First-principles data

We ran r²SCAN on Nb4RuTa4 (space group I4/mmm, tetragonal) and found that its electrons per atom (filled shells, Ta 5d) is 3.9, its band centre from the Fermi level (filled shells, Ta 5d) is -2.01 eV, its electrons per atom (filled shells, Nb 4d) is 4.3, its band centre from the Fermi level (filled shells, Nb 4d) is -1.69 eV, its electrons per atom (filled shells, Ru 4d) is 7.3 and its band centre from the Fermi level (filled shells, Ru 4d) is -2.85 eV.
When YScTa2Ge2 (space group P4mm) is calculated with r²SCAN, the electrons per atom (filled shells, Ge 4s) is 1.3, the band centre from the Fermi level (filled shells, Ge 4s) is -9.06 eV, the electrons per atom (filled shells, Ge 4p) is 3.2 and the band centre from the Fermi level (filled shells, Ge 4p) is -2.85 eV.
We ran r²SCAN on NiPa2Si3 (space group Pmm2, orthorhombic) and found that its electrons per atom (filled shells, Pa 6d) is 3.3, its band centre from the Fermi level (filled shells, Pa 6d) is -3.05 eV, its electrons per atom (filled shells, Pa 5f) is 1.6, its band centre from the Fermi level (filled shells, Pa 5f) is -1.15 eV, its electrons per atom (filled shells, Ni 3d) is 8.8 and its band centre from the Fermi level (filled shells, Ni 3d) is -2.64 eV.
We ran r²SCAN on Mg2Pd4SnY (space group R-3m, rhombohedral) and found that its electrons per atom (filled shells, Sn 5p) is 3.2 and its band centre from the Fermi level (filled shells, Sn 5p) is -3.57 eV.
When Na5AgGe2S7 (space group C2/c) is calculated with r²SCAN, the electrons per atom (filled shells, Ag 4d) is 9.9, the band centre from the valence band top (filled shells, Ag 4d) is -2.79 eV, the electrons per atom (filled shells, Ge 4s) is 1.2, the band centre from the valence band top (filled shells, Ge 4s) is -10.17 eV, the electrons per atom (filled shells, Ge 4p) is 2.2 and the electrons per atom (filled shells, S 3p) is 4.9.
When Ir5La2Si4 (space group Fmmm, orthorhombic) is calculated with r²SCAN, the electrons per atom (filled shells, Si 3p) is 2.7 and the band centre from the Fermi level (filled shells, Si 3p) is -4.53 eV.
When C9H14F5PSe (space group P-1, triclinic) is calculated with r2SCAN+rVV10, the electrons per atom (filled shells, C 2p) is 2.7, the band centre from the valence band top (filled shells, C 2p) is -5.20 eV, the electrons per atom (filled shells, H 1s) is 0.7, the band centre from the valence band top (filled shells, H 1s) is -4.86 eV, the electrons per atom (filled shells, P 3p) is 2.4 and the band centre from the valence band top (filled shells, P 3p) is -5.44 eV.
We ran r²SCAN on B4CrTh (space group Pbam, orthorhombic) and found that its electrons per atom (filled shells, B 2p) is 2.4 and its band centre from the Fermi level (filled shells, B 2p) is -4.31 eV.